Simulation summary

Crystal & Method & Density of electronic states g(E) within roughly 0.2 eV on either side of the Fermi level [states/eV per atom] & Mean Fermi velocity ⟨vF⟩ [10⁵ m/s] & Hill-averaged shear modulus GH [GPa] & Polycrystalline Young's modulus (Hill) [GPa] & Elastic stiffness coefficient c11 [GPa] & Elastic stiffness coefficient c12 [GPa] \\
\hline
fcc niobium dihydride & LDA & 0.321 & 5.465 & 82.81 & 218.3 & 297.8 & 151.4 \\